Compound; System; Functional; Remark; Result
α-Al2O3; copper on the aluminum site, charge -2, atom: O with 3 Al at 1.78 to 1.86 Å, 2.5 Å from the defect; PBEsol ΔSCF on r2SCAN geometries; such values missed their lab check; core-level O 1s binding-energy shift (relative to the perfect crystal) -1.69 eV
low-density amorphous InGaZnO4 (4.75 g/cm³); "O atom (of a hydroxyl; neighbours Zn at 2.07 Å (which has 5 O), In at 2.09 Å (4 O); H at 0.968 Å; 0.97 Å from the defect) at an O vacancy holding two H (charge +2; as one H on metal and a hydroxyl; the missing O was bonded to 2 In, 1 Ga and 1 Zn; nearest metals Zn at 2.0 Å, Ga at 2.1 Å, In at 2.6 Å, In at 2.7 Å and Ga at 3.3 Å)"; HSE06 ΔSCF on r2SCAN geometries; "a learned potential made the glass; without the cell's charged background, about 0.2 eV higher per unit of positive charge"; core-level O 1s binding-energy shift (relative to its element's mean in the defect-free film) 1.95 eV
tetragonal rutile SnO2; pair made of zinc on the tin site and tantalum on the tin site, charge -1, atom: O with 1 Ta at 1.88 Å, 1 Sn at 2.04 Å and 1 Zn at 2.30 Å, 1.9 Å from the defect; PBEsol ΔSCF on r2SCAN geometries; such values missed their lab check; core-level O 1s binding-energy shift (relative to the perfect crystal) -0.51 eV
a-Ga-Zn-O (cation ratio Ga:Zn = 5:1); "O atom (neighbours Ga at 1.86 Å (which has 4 O), Ga at 1.90 Å (5 O), Ga at 1.90 Å (5 O); 2.41 Å from the defect) at interstitial H (charge -1; as H on metal; nearest metals Ga at 1.5 Å, Ga at 1.8 Å, Ga at 3.0 Å, Ga at 3.1 Å and Ga at 3.2 Å)"; HSE06 ΔSCF on r2SCAN geometries; "not checked against measurements; a learned potential made the glass; usually not the lowest form at this charge; without the cell's charged background, about 0.2 eV higher per unit of positive charge"; core-level O 1s binding-energy shift (relative to its element's mean in the defect-free film) -0.60 eV
AlN(10-10), with one NH2 on each top Al and one H on each top N; "O atom (in C4H10AlO; bonded to C and Al; accepting 2 H bonds from N) of the adsorbed product of the step N-H* + AlMe2(OiPr) → N-AlMe(OiPr)* + CH4, coverage 1.08 per nm²"; r2SCAN ΔSCF on r2SCAN+rVV10 geometries; "not checked against measurements; the product may have lower forms"; "core-level O 1s binding-energy shift (relative to O bonded to C and Al in gaseous AlMe2(OiPr)) -1.47 eV; initial-state part of the O 1s shift (relative to O bonded to C and Al in gaseous AlMe2(OiPr)) -0.33 eV; final-state (screening) part of the O 1s shift (relative to O bonded to C and Al in gaseous AlMe2(OiPr)) -1.14 eV"
a-In-Zn-O (cation ratio In:Zn = 1:5); O atom (of those within 4 Å) whose 1s level changes most at interstitial H (charge -1); r2SCAN ΔSCF; "not checked against measurements; a learned potential made the glass; without the cell's charged background, about 0.2 eV higher per unit of positive charge; most sites probably have a lower form"; "core-level O 1s binding-energy shift (relative to its element's mean in the defect-free film, mean over 8 sites) -0.15 eV; core-level O 1s binding-energy shift (relative to its element's mean in the defect-free film, lowest of 8 sites) -0.48 eV; core-level O 1s binding-energy shift (relative to its element's mean in the defect-free film, highest of 8 sites) 0.37 eV"
HfO2 on the In-terminated InP(001) surface; "O atom (bonded to 2 Hf at 1.90 to 2.02 Å with an angle of 120°; 4.6 Å into the amorphous HfO2 from the interface) in a stack"; HSE06 ΔSCF; "atoms' shifts narrowly missed their lab check; one small model of the interface"; core-level O 1s binding-energy shift (relative to the mean line inside the amorphous HfO2) -0.92 eV
hydroxyl-covered monoclinic HfO2(-111) with OH densities of 2.3 nm⁻² (terminal) and 2.3 nm⁻² (bridging); O atom (bonded to C and Si) of intact adsorbed (3-aminopropyl)triethoxysilane, coverage 0.76 per nm²; PBEsol ΔSCF on r2SCAN+rVV10 geometries; "not checked against measurements; partly dissociated, with a bond stretched by over 18%; a bond of the surface opens"; core-level O 1s binding-energy shift (relative to O bonded to C and Si in gaseous APTES) -0.86 eV
monoclinic-phase (001) HfO2 on top of a-SiO2; "O atom (bonded to 2 Si at 1.63 to 1.64 Å with an angle of 142°; 5.1 Å into the amorphous SiO2 from the interface) in a stack"; HSE06 ΔSCF; "atoms' shifts narrowly missed their lab check; one small model of the interface; includes this model's interface dipole"; core-level O 1s binding-energy shift (relative to the mean line inside the monoclinic HfO2) 2.00 eV
rutile TiO2; titanium–oxygen divacancy, charge -2, atom: O with 2 Ti at 1.82 Å, 2.0 Å from the defect; PBEsol ΔSCF on r2SCAN geometries; such values missed their lab check; core-level O 1s binding-energy shift (relative to the perfect crystal) -0.21 eV
OH-terminated α-cristobalite SiO2(101) bearing 4.9 single Si–OH groups per square nanometer; "O atom (in C6H20Hf2N3O3; bonded to H and 2 Hf) of the adsorbed product of the step Hf-O-H* + Hf(NMe2)4 → Hf-O-Hf(NMe2)3* + HNMe2 (earlier: HfCl4 binds at O-H and loses Cl as HCl, then H2O replaces the grafted group's Cl with OH, releasing HCl (three times)), coverage 0.61 per nm²"; r2SCAN ΔSCF on r2SCAN+rVV10 geometries; "not checked against measurements; the product may have lower forms"; "core-level O 1s binding-energy shift (relative to O bonded to 2 H in gaseous H2O) -2.14 eV; initial-state part of the O 1s shift (relative to O bonded to 2 H in gaseous H2O) 0.58 eV; final-state (screening) part of the O 1s shift (relative to O bonded to 2 H in gaseous H2O) -2.72 eV"
SiO2 on (110)-oriented Si0.75Ge0.25 strained to match the silicon lattice; "O atom (bonded to 2 Si at 1.62 to 1.64 Å with an angle of 151°; 0.5 Å into the amorphous SiO2 from the interface) in a stack"; PBEsol ΔSCF on HSE06 geometries; "atoms' shifts narrowly missed their lab check; one small model of the interface"; "core-level O 1s binding-energy shift (relative to the mean line inside the amorphous SiO2) -0.98 eV; initial-state part of the O 1s shift (relative to the mean line inside the amorphous SiO2) 0.06 eV; final-state (screening) part of the O 1s shift (relative to the mean line inside the amorphous SiO2) -1.04 eV"